Simulation summary

With r2SCAN shifted to the HSE06 gap, we obtain for Zn2(SeO3)F2 (Pnma) a long-wavelength refractive index of 1.78, a high-frequency relative permittivity of 3.18, a real refractive index (589 nm) of 1.81, a Δn(λ → ∞) of 0.105, a refractive-index anisotropy at 589 nm of 0.113 and an Abbe number (ν_d) of 45.
With r2SCAN shifted to the HSE06 gap + spin-orbit coupling, we obtain for FrPbI2Br (P4/mmm) a long-wavelength refractive index of 2.47, a high-frequency relative permittivity of 6.08, a real refractive index (589 nm) of 2.74, a Δn(λ → ∞) of 0.277, a refractive-index anisotropy at 589 nm of 0.366 and an optical absorption edge at 1 μm⁻¹ (direct transitions only) of 0.80 eV.
With r2SCAN+rVV10 shifted to the HSE06 gap, we obtain for K3PuSb2Te6 (C2/m) a long-wavelength refractive index of 2.92, a high-frequency relative permittivity of 8.54, a real refractive index (589 nm) of 3.41, a Δn(λ → ∞) of 0.362, a refractive-index anisotropy at 589 nm of 0.702 and an optical absorption edge at 1 μm⁻¹ (direct transitions only) of 2.06 eV.
With r2SCAN+rVV10 shifted to the HSE06 gap, we obtain for C16H14CdO7 (P-1) a long-wavelength refractive index of 1.83, a high-frequency relative permittivity of 3.36, a real refractive index (589 nm) of 1.90, a Δn(λ → ∞) of 0.335, a refractive-index anisotropy at 589 nm of 0.421 and an Abbe number (ν_d) of 16.
Calculations on AgGa5Te8 (C2) with r2SCAN+rVV10 shifted to the HSE06 gap yield a long-wavelength refractive index of 3.12, a high-frequency relative permittivity of 9.73, a real refractive index (589 nm) of 3.82, a Δn(λ → ∞) of 0.058, a refractive-index anisotropy at 589 nm of 0.051 and an optical absorption edge at 1 μm⁻¹ (direct transitions only) of 1.55 eV.
Calculations on KNa2CeI6 (R3) with r2SCAN+U shifted to the HSE06 gap yield a long-wavelength refractive index of 1.74, a high-frequency relative permittivity of 3.02, a real refractive index (589 nm) of 1.77, a Δn(λ → ∞) of 0.001, a refractive-index anisotropy at 589 nm of 0.002 and an Abbe number (ν_d) of 34.
Calculations on VF5 (P2_1) with r2SCAN+rVV10 shifted to the HSE06 gap yield a long-wavelength refractive index of 1.75, a high-frequency relative permittivity of 3.06, a real refractive index (589 nm) of 1.79, a Δn(λ → ∞) of 0.090, a refractive-index anisotropy at 589 nm of 0.100 and an Abbe number (ν_d) of 25.
Calculations on C7H9N3O4 (P-1) with r2SCAN+rVV10 shifted to the HSE06 gap yield a long-wavelength refractive index of 1.87, a high-frequency relative permittivity of 3.49, a real refractive index (589 nm) of 2.01, a Δn(λ → ∞) of 0.678, a refractive-index anisotropy at 589 nm of 0.945 and an optical absorption edge at 1 μm⁻¹ (direct transitions only) of 3.02 eV.